{"formula": "RhH(PF3)4/Rh(111)", "xc": "rev-vdW-DF2", "remark": "an adsorbed state has a lower form, perhaps behind a barrier", "minimum Rh-Rh bond length between adsorbate and surface [angstrom]": 2.90, "nearest-neighbour P_ads–Rh_surf distance [angstrom]": 2.44, "nearest-neighbour H_ads–Rh_surf distance [angstrom]": 1.77, "longest Rh–P bond in the adsorbed species [angstrom]": 2.38, "longest F–P bond in the adsorbed species [angstrom]": 1.63, "d(Rh–H) in the adsorbate [angstrom]": 1.84}